| Compound | Symmetry | Case | Functional | Remark | Result |
|---|---|---|---|---|---|
| OsOCl2 | Immm | - | r2SCAN+D3(BJ) | - | D(E) averaged from about 0.2 eV below to about 0.2 eV above EF 0.217 states/eV per atom; ⟨vF⟩ 8.232 10⁵ m/s |
| tetragonal ordered GaP0.8Sb0.2 | I-4m2, tetragonal | - | GFN1-xTB (tight binding) | - | softest optical mode frequency at q = 0 (negative if unstable) 37.39 cm^-1 |
| CdHg2In3Sb3Se3 | Cm | - | MACE-MPA-0 (machine-learned potential) | without LO-TO splitting | highest optical phonon frequency at Γ 183 cm^-1 |
| trigonal Al5GaNAs5 | P3m1, trigonal | - | HSEsol | - | calculated bandgap 0.56 eV |
| Ti4RuPd | P4/mmm | -2% biaxial strain in the (001) plane | PBEsol | - | softest optical mode frequency at q = 0 (negative if unstable) 105.5 cm^-1 |
| half-Heusler IrTiSb | - | +2.4% [110] uniaxial strain | AM05 | - | ΔE vs. the undeformed cell 6.287 meV/atom; uniaxial tensile stress (negative in compression) 4.539 GPa |
| monoclinic Cu2InYO4 | P2/m, monoclinic | - | vdW-DF-cx | doubtful: it includes the strain energy of another functional's geometry | E_mix (ref. YCuO2 and InCuO2, both R-3m) 27.83 meV/atom |
| tetragonal B2PAs | P-4m2, tetragonal | - | B3PW91 | - | calculated minimum vertical band gap 2.575 eV |
| monoclinic ordered Zn0.5Cd0.5Se0.75Te0.25 | Pm, monoclinic | - | r²SCAN | - | softest optical mode frequency at q = 0 (negative if unstable) 26.28 cm^-1 |
| KHBr2 | P63/mmc | - | rMGGAC | - | reciprocal of the direction-averaged inverse hole effective mass 1.674 m0 |
| rhombohedral RhRbSe2 | R-3m, rhombohedral | - | PBEsol | - | softest optical mode frequency at q = 0 (negative if unstable) 74.88 cm^-1 |
| hexagonal CuLaO2 | P6_3/mmc, hexagonal | - | r²SCAN | doubtful: two programs disagree under PBEsol | average lattice thermal conductivity at room temperature 12.18 W/(m·K); κL (⊥ c, 300 K) 11.72 W/(m·K); κL along the c axis at room temperature 13.09 W/(m·K); isotropic average of the lattice thermal conductivity tensor at room temperature in the absence of isotopic disorder 12.22 W/(m·K) |